Calculations on orthorhombic Ba2MgSb2 (space group Pnma) with r2SCAN+rVV10 yield an enthalpy of formation of -1.1 eV per atom.
With r²SCAN, we obtain for monoclinic KBa2Br5 (space group P21/c) an enthalpy of formation of -2.4 eV per atom.
With r²SCAN, we obtain for rhombohedral Sr2CuO2Br (space group R-3m) an enthalpy of formation of -2.3 eV per atom.
With r²SCAN, we obtain for orthorhombic W2MoReC4 (space group Pmm2) an enthalpy of formation of -0.1 eV per atom.